Simulation summary

When CoPdRh₂ (R3m, No. 160) is calculated with DFT (r2SCAN), the mean atomic volume is 13.5 Å^3/atom.